## bare Au(111), surface Au atom (bonded to 9 Au, and to Si of the adsorbate; 0.2 Å above the adsorbate-free surface's top heavy atom) beside the adsorbed product of the step SiMe3(NMe2) → SiMe3* + NMe2*, coverage 0.86 per nm²
PBEsol ΔSCF on r2SCAN+rVV10 geometries results
remark: its lab check passed, but had no case like this; the real surface's full reconstruction is left out; the product may have lower forms
binding energy of the Au 4f7/2 photoemission line (zero at the Fermi level, calibrated using one measured line): 84.17 eV
Au 4f7/2 relative binding energy (substrate line set to zero): 0.23 eV